First-principles data

When TaHfCN (space group No. 160) is calculated with LDA, the volume is 11.1 Å³ per atom.